| Crystal | Symmetry | Case | Method | Remark | Result |
|---|---|---|---|---|---|
| HfSi | Pnma | with the lattice vectors of TiSi | PBEsol | - | density of states within about 0.2 eV of the Fermi energy 0.194 states/eV per atom |
| PtNi5 | P-6m2 | (0001)-plane biaxial strain: -0.75% | r²SCAN | - | density of states within about 0.2 eV of the Fermi energy 1.344 states/eV per atom; DOS spin polarization near EF -77.63 %; maximum local spin moment 0.867 μB; strain energy 1.667 meV atom⁻¹; ⟨σ∥⟩ (tension positive) -3.315 GPa |
| InB4P3As2 | R3m | under an applied pressure of 6 GPa | LDA | - | density of states within about 0.2 eV of the Fermi energy 0.161 states/eV per atom |
| AgAl5 | P-62m | - | LDA | - | density of states within about 0.2 eV of the Fermi energy 0.402 states/eV per atom |
| RuNi2Cu | P-6m2 | (11-20) plane strained biaxially by +1%, remaining dimensions unchanged | PBEsol | - | density of states within about 0.2 eV of the Fermi energy 1.104 states/eV per atom; ⟨vF⟩ 3.131 10⁵ m/s; strain energy 3.796 meV atom⁻¹; ⟨σ∥⟩ (tension positive) 5.031 GPa |
| Y3Zn2Ga | P-3m1 | - | r2SCAN+SOC | - | density of states within about 0.2 eV of the Fermi energy 0.729 states/eV per atom |
| TiCoSi | P-62m | -1.2% uniaxial deformation along [11-20] | OFR2 | - | density of states within about 0.2 eV of the Fermi energy 0.660 states/eV per atom; strain energy 1.582 meV atom⁻¹; uniaxial stress (tension positive) -3.264 GPa |
| Hf4MoPd | P4/mmm | with the lattice vectors of Ti4MoPd | PBEsol | - | density of states within about 0.2 eV of the Fermi energy 0.883 states/eV per atom; ħω_p (directional average) 5.549 eV; basal-plane Drude plasma energy ħω_p 5.900 eV; intraband plasma energy for polarisation parallel to the c axis 4.770 eV; direction-averaged ρλ 7.790 10⁻¹⁶ Ω m²; in-plane ρλ product 6.734 10⁻¹⁶ Ω m² |
| Co2Ir | P-6m2 | - | PBEsol | not the ground state | density of states within about 0.2 eV of the Fermi energy 1.321 states/eV per atom; DOS spin polarization near EF 5.60 %; polycrystalline shear modulus in the Voigt-Reuss-Hill approximation 138.8 GPa; Hill-averaged Young's modulus 353.9 GPa; C11 504.8 GPa; C12 192.4 GPa |
| TiPt2Se6 | P-3m1 | under an applied pressure of 8 GPa | rVV10 | - | density of states within about 0.2 eV of the Fermi energy 0.304 states/eV per atom |
| SrPdAuSi2 | I-4m2 | -1.2% uniaxial deformation along [110] | r²SCAN | - | density of states within about 0.2 eV of the Fermi energy 0.419 states/eV per atom; strain energy 0.783 meV atom⁻¹; uniaxial stress (tension positive) -1.079 GPa |
| NbMoPd | P4/nmm | (001)-plane biaxial strain: +1% | TM | - | density of states within about 0.2 eV of the Fermi energy 0.695 states/eV per atom; strain energy 3.125 meV atom⁻¹; ⟨σ∥⟩ (tension positive) 3.366 GPa |